First-principles data

Q: What does r2SCAN give for BaCaIrGa (R3m, no. 160)?
A: The calculated band gap is 0.00 eV.

Q: What does HSE06 give for Tl2CS3 (C2/c)?
A: The calculated band gap is 2.59 eV.

Q: What does r2SCAN-L give for BaAu2SiSe4 (I222, no. 23)?
A: The calculated band gap is 1.17 eV.

Task: estimate the HISS result for the (100) surface of MgRuGa (Amm2) (14.7 Å film).
Answer: calculated band gap 0.00 eV

Q: What does HSE06 give for Ta2RuPdSn2 (I-42d)?
A: The calculated band gap is 1.13 eV.

Q: What does LDA give for YFeGe (I4/mmm, no. 139)?
A: The calculated band gap is 0.00 eV.

Task: estimate the HSE06 result for Sr3Ca3SnSi2 (P-62c, no. 190).
Answer: calculated band gap 0.38 eV

Q: What does HSE06 give for Mg4Rh2PtAu (R-3m, no. 166)?
A: The calculated band gap is 0.00 eV.

Q: What does r2SCAN+D3(BJ)-ATM give for a nanosheet of HfPt2S6 (R-3, no. 148) (1 layer)?
A: The calculated band gap is 1.80 eV.

Q: What does r2SCAN give for a film with its surfaces parallel to the (001) planes of MoNi2 (about 8 Å thick ({0001} on the underlying hexagonal axes), with Pt for the outermost Ni)?
A: The calculated band gap is 0.00 eV.

Task: estimate the r2SCAN+SOC result for a (11-20)-oriented surface of SrMgAu2Ge2 (P-3m1, no. 164) (6.6 Å film).
Answer: calculated band gap 0.00 eV

Task: estimate the PBEsol result for RuNi2Pt2Pd (I-4m2).
Answer: calculated band gap 0.00 eV

Q: What does vdW-DF give for a (10-10)-oriented surface of IrNi (R-3m, no. 166) (4.6 Å film)?
A: The calculated band gap is 0.00 eV.

Task: estimate the BEEF-vdW result for LiLaNiSn (F-43m, no. 216).
Answer: calculated band gap 0.32 eV

Q: What does HSE06 give for Hf3Co6B3Si2Ge (Fmm2, no. 42)?
A: The calculated band gap is 0.00 eV.

Task: estimate the HSE06 result for IrRhZnAl (P-43m).
Answer: calculated band gap 0.00 eV

Task: estimate the WC result for Al2O3 (Pbcn, no. 60).
Answer: calculated band gap 5.66 eV
As measured, Al2O3 (phase not stated) has a band gap of 8.7 eV.

Task: estimate the HSE06 result for TiBi2 (I4/mcm).
Answer: calculated band gap 0.00 eV

Q: What does HSE06 give for BeCu3Se2Te2 (C2, no. 5)?
A: The calculated band gap is 0.00 eV.

Q: What does HSE06 give for a nanosheet of Sn2S3 (P2_1/m, no. 11) (1 layer)?
A: The calculated band gap is 1.72 eV.
Measurements on bulk Sn2S3 (Pnma) find a band gap of 1.1 eV (single crystal, 300 K, indirect, XPS and IPES).

Q: What does HSE06 give for a (110)-oriented surface of Pd4Cu (I4/mmm, no. 139) (5.8 Å film)?
A: The calculated band gap is 0.00 eV.

Q: What does HSE06 give for a film with its surfaces parallel to the (100) planes of SrInP (about 7 Å thick (on the ordered crystal's own axes), with Ba for the outermost Sr)?
A: The calculated band gap is 0.00 eV.

Task: estimate the HSE06 result for a film with its surfaces parallel to the (11-20) planes of CuFeSb (about 8 Å thick, with Au for the outermost Cu).
Answer: calculated band gap 0.00 eV

Q: What does LDA give for a nanosheet of CdAt2 (R-3m, no. 166) (4 layers)?
A: The calculated band gap is 1.30 eV.

Task: estimate the optB86b-vdW result for a (001)-oriented surface of YS2 (P2_1/c, no. 14) (3.9 Å film).
Answer: calculated band gap 2.50 eV

Q: What does HSE06 give for a (010)-oriented surface of FeCoSi (Pnma, no. 62) (5.6 Å film)?
A: The calculated band gap is 0.00 eV.

Q: What does r2SCAN give for the (11-20) surface of Mg2InN (R-3m) (6.4 Å film)?
A: The calculated band gap is 0.00 eV.

Task: estimate the LDA result for BaNiSnGe2 (I4mm, no. 107).
Answer: calculated band gap 0.00 eV

Task: estimate the HISS result for Sm2Mo2C3 (C2/m, no. 12).
Answer: calculated band gap 0.00 eV

Task: estimate the r2SCAN result for a (100)-oriented surface of HfRh2Al5 (I4/mmm, no. 139) (8.1 Å film).
Answer: calculated band gap 0.00 eV

Task: estimate the r2SCAN+D3(BJ) result for cubic RbCdF3 (Pm-3m, no. 221).
Answer: calculated band gap 3.88 eV

Task: estimate the PBEsol result for a (110)-oriented surface of ZrCu2Zn (Fm-3m, no. 225) (6.5 Å film).
Answer: calculated band gap 0.00 eV